Q: What does DFT (PBEsol) give for B4P2AsSb [R3m]?
A: The bulk modulus B is 141 GPa.

Task: estimate the PET-OMAD-S (machine-learned potential) result for InAlTe3 [#161].
Answer: bulk modulus B 51 GPa

Task: estimate the DFT (PBEsol) result for Ge3SSe2 [#15].
Answer: bulk modulus B 68 GPa

Task: estimate the DFT-LDA result for PbCdSn2S4 [#10].
Answer: bulk modulus B 69 GPa